DFT results

* Ba6RhO2 (barium rhodium oxide) (space group C2/m): r2SCAN+rVV10 mean Bader charge (Ba) 0.80 e, mean Bader charge (Rh) -1.88 e, mean Bader charge (O) -1.47 e
* Hf2PtAs (hafnium platinum arsenide) (space group P21/m): r2SCAN meta-GGA interband ε2 (3 eV) 15, interband ε2 (5 eV) 11
* RbInSn2Cl6 (rubidium indium tin chloride) (space group C2/c), 119Sn nuclear gamma resonance (NGR) spectrum: r2SCAN+rVV10 isomer shift against CaSnO3 or SnO2 (Sn) 3.49 mm/s, quadrupole splitting (Sn) 1.30 mm/s, field gradient Vzz (Sn) -15.7 ×10²¹ V/m², field gradient's asymmetry (Sn) 0.14
* C9H8CuN4O3 (space group P-1): r2SCAN+rVV10 bulk over shear modulus 2.07, longitudinal sound speed 3.81 km/s, transverse sound speed 2.06 km/s, mean sound speed 2.30 km/s, Debye temperature 314 K, minimum lattice thermal conductivity 0.92 W/(m K)
* PS5Cl (space group P1): HSE06 hybrid DFT computed least direct gap 3.49 eV, computed band gap with spin-orbit coupling 3.31 eV
* SrCuIn5 intermetallic (space group P4/mmm): r2SCAN meta-GGA mean Bader charge (Sr) 1.24 e, mean Bader charge (Cu) -0.39 e, mean Bader charge (In) -0.17 e
* ZnScNpO6 (zinc scandium neptunium oxide) (space group P-31c): HSE06 hybrid DFT computed least direct gap 2.72 eV, computed band gap with spin-orbit coupling 2.44 eV, computed least direct gap with spin-orbit coupling 2.48 eV
* CuFeSe2 (space group P-42m): r2SCAN shifted to the HSE06 gap computed onset above band gap 0.34 eV, onset of direct absorption at 10 per μm 1.98 eV, direct absorption at 589 nm 25 per μm, efficiency of an ideal solar cell 0.5 μm thick by direct absorption 21.7 %
* Zr3TiRh4 (space group P4/mmm): r2SCAN meta-GGA states at the Fermi level per eV per atom of its element (Zr 4d) 1.59, states at the Fermi level per eV per atom of its element (Ti 3d) 1.18, states at the Fermi level per eV per atom of its element (Rh 4d) 0.66
* AgAu12Zn3 (space group P4/mmm): r2SCAN meta-GGA plasma frequency 7.19 eV, rms Fermi velocity 10.6 ×10⁵ m/s, resistivity times mean free path 10.4 ×10⁻¹⁶ Ω m², lowest plasma frequency 6.97 eV, highest plasma frequency 7.30 eV, resistivity times mean free path along best axis 10.1 ×10⁻¹⁶ Ω m²
* CaMgAl intermetallic (space group Pmmn): r2SCAN meta-GGA mean Bader basin volume (Ca) 16.8 Å³, mean Bader basin volume (Mg) 9.4 Å³, mean Bader basin volume (Al) 52.2 Å³
* La3InSe6 (lanthanum indium selenide) (space group Cmc21): r2SCAN+rVV10 electron density of states mass 2.0 m_e, effective density of conduction states at 300 K 7.3e+19 per cm³, distance to the next conduction band 0.00 eV, hole mass 0.97 m_e, hole density of states mass 2.1 m_e, effective density of valence states at 300 K 7.4e+19 per cm³